Simulation summary

| formula | space group | system | method | remark | result |
|---|---|---|---|---|---|
| 4H-carborundum | - | Ge_Si–Si_C center, on a hexagonal Si lattice site and a quasi-cubic C lattice site, total spin moment 1 μB in the +1 charge state and 0 μB in the 0 charge state | DD-r2SCAN | the same atoms are lower as another defect | mass-weighted atomic displacement between the relaxed +1 and 0 charge states 0.75 amu^½ Å; largest shift in atomic position between the relaxed +1 and 0 charge states 0.05 angstrom |
| α-quartz germanium(IV) oxide | #152 | V_O–V_O center, charge 0, atom: Ge with 3 O at 1.77 Å and 1 Ge at 2.49 Å, 1.5 Å from the defect | r2SCAN ΔSCF | such values missed their lab check | change in germanium 2p binding energy from its perfect-crystal value -0.30 eV; initial-state contribution to the Ge 2p core-level shift relative to the perfect crystal 0.15 eV; ΔEB(Ge 2p) due to final-state effects (vs. the pristine host) -0.45 eV |